- CsRb2SrCl5 (Immm): r2SCAN+rVV10 mean Bader basin volume (Cs) 43.0 Å³, mean Bader basin volume (Rb) 28.9 Å³, mean Bader basin volume (Sr) 17.4 Å³, mean Bader basin volume (Cl) 38.0 Å³
- CoRuGaGe (F-43m): r2SCAN mean Bader basin volume (Co) 11.4 Å³, mean Bader basin volume (Ru) 16.0 Å³, mean Bader basin volume (Ga) 11.0 Å³, mean Bader basin volume (Ge) 12.8 Å³
- CuZn3 (Pmmn): r2SCAN mean Bader basin volume (Cu) 13.2 Å³, mean Bader basin volume (Zn) 13.1 Å³
- Pb5Bi2Se2S6 (P-3m1): r2SCAN+rVV10 mean Bader basin volume (Pb) 24.2 Å³, mean Bader basin volume (Bi) 23.9 Å³, mean Bader basin volume (Se) 33.6 Å³, mean Bader basin volume (S) 27.7 Å³